Simulation summary

Formula & Space group & Case & Theory & Remark & Result \\
\hline
Sr2CaAl9 & R-3m & neutral Va(Al) (site 3 of 3), 48-atom host supercell & TPSS & - & average DOS within approximately ±0.4 eV of the Fermi level 0.414 states/eV per atom \\
TiAuIn2 & P4/mmm & Zn substituting for In, 1 in 16 & DFT (PBEsol) & - & average DOS within approximately ±0.4 eV of the Fermi level 0.558 states/eV per atom \\
AgGa2Se4 & P-42m & In(Ag), 1/4 substitution & DFT (PBEsol) & - & average DOS within approximately ±0.4 eV of the Fermi level 0.358 states/eV per atom \\
SnGe6Si & R3m & Al substituting for Ge (site 1 of 6), 1 in 24 & DFT (PBEsol) & - & average DOS within approximately ±0.4 eV of the Fermi level 0.127 states/eV per atom \\
Ag7Cu2 & P-3m1 & - & r²SCAN+SOC & - & average DOS within approximately ±0.4 eV of the Fermi level 0.264 states/eV per atom \\
Hf9Re4O3 & P63/mmc & neutral Hf(Re) (next to 6 Hf and 6 Re), 32-atom host supercell & DFT (PBEsol) & - & average DOS within approximately ±0.4 eV of the Fermi level 0.581 states/eV per atom \\
Mo4GaSe8 & I-4m2 & Te substituting for Se (3-fold site), 1 in 16 & AM05 & doubtful: the cells may differ in a second way, such as a distortion that only some of them made, so their differences needn't come from the stated change & average DOS within approximately ±0.4 eV of the Fermi level 0.432 states/eV per atom; near-EF spin polarization -8.31 %; M_tot per cell 1.549 Bohr magnetons; largest on-site spin moment 0.188 Bohr magnetons \\
Ru3PtPd2Si3 & Pm & Ag(Pt), 1/4 substitution & hybrid DFT (HSE06) & - & average DOS within approximately ±0.4 eV of the Fermi level 0.466 states/eV per atom \\
Sc6RuBi2 & P-62m & neutral Va(Bi), 27-atom host supercell & hybrid DFT (HSE06) & - & average DOS within approximately ±0.4 eV of the Fermi level 0.677 states/eV per atom \\
SrMg2PtIn & I4mm & Ag(In), 1/5 substitution & TM & - & average DOS within approximately ±0.4 eV of the Fermi level 0.513 states/eV per atom \\
TiV4Cr & C2/m & neutral C(i), 24-atom host supercell & OFR2 & - & average DOS within approximately ±0.4 eV of the Fermi level 1.337 states/eV per atom \\
MoVS3Te & P-6m2 & - & rVV10 & - & average DOS within approximately ±0.4 eV of the Fermi level 0.391 states/eV per atom; near-EF spin polarization -28.47 %; largest on-site spin moment 0.720 Bohr magnetons \\
BaPt2Al2 & P4/nmm & - & hybrid DFT (HSE06) & - & average DOS within approximately ±0.4 eV of the Fermi level 0.462 states/eV per atom \\
CuFeCoGe2 & Pmma & - & AM05 & - & average DOS within approximately ±0.4 eV of the Fermi level 0.672 states/eV per atom \\
PdHgRh2O6 & Cmmm & N substituting for O (2-fold site), 1 in 18 & DFT (PBEsol) & - & average DOS within approximately ±0.4 eV of the Fermi level 0.531 states/eV per atom \\
MgIn9Ga2 & P4/mmm & - & DFT (PBEsol) & - & average DOS within approximately ±0.4 eV of the Fermi level 0.446 states/eV per atom \\